{"formula": "GaAs", "sg": "I4mm", "case": "at 1.5 GPa", "lab value": "GaAs (phase not stated) at ambient pressure: band gap = 1.4 eV (direct, absorption edge)", "xc": "HSE06", "theoretical E_gap [eV]": 0.00}
{"formula": "GaAlN2", "sg": "Pmc21", "xc": "GW (G0W0 from PBE)", "theoretical E_gap [eV]": 4.13}